CaH₂P₂O₇ (C2/c) | r²SCAN+U, at the ground state's structure | estimated energy separation from the Ce³⁺ 5d state to the conduction band minimum 1.79 eV
LuO₂H (R-3m) | r²SCAN+U, at the ground state's structure | estimated energy separation from the Ce³⁺ 5d state to the conduction band minimum 0.41 eV
rhombohedral GdOF | r²SCAN+U, at the ground state's structure | estimated energy separation from the Ce³⁺ 5d state to the conduction band minimum 0.40 eV
Ba₃ZnB₅O₁₀(PO₄) (Pmn2₁) | r²SCAN+U, at the ground state's structure | estimated energy separation from the Ce³⁺ 5d state to the conduction band minimum 1.46 eV
BaMg₂Si₂O₇ (Cmcm) | r²SCAN+U, at the ground state's structure | estimated energy separation from the Ce³⁺ 5d state to the conduction band minimum 0.81 eV
Gd₃AlO₆ (Cmc2₁) | r²SCAN+U, at the ground state's structure | estimated energy separation from the Ce³⁺ 5d state to the conduction band minimum 0.57 eV
Sr₃Ta₂O₈ (C2/c) | r²SCAN+U, at the ground state's structure | estimated energy separation from the Ce³⁺ 5d state to the conduction band minimum 0.60 eV
GdB₂O₄F (P2₁/c) | r²SCAN+U, at the ground state's structure | estimated energy separation from the Ce³⁺ 5d state to the conduction band minimum 0.82 eV
Sr₃Sc₄O₉ (R3), site: Sr1 | PBEsol, at the ground state's structure | estimated energy separation from the Ce³⁺ 5d state to the conduction band minimum 0.66 eV
Gd3Ga5O12 (Ia-3d) | r²SCAN+U, at the ground state's structure | estimated energy separation from the Ce³⁺ 5d state to the conduction band minimum -0.26 eV
RbGdHgS₃ (Cmcm) | r²SCAN+U, at the ground state's structure | estimated energy separation from the Ce³⁺ 5d state to the conduction band minimum -0.28 eV
Cs₂BaCl₄ (I-42d) | r²SCAN+U, at the ground state's structure | estimated energy separation from the Ce³⁺ 5d state to the conduction band minimum 2.00 eV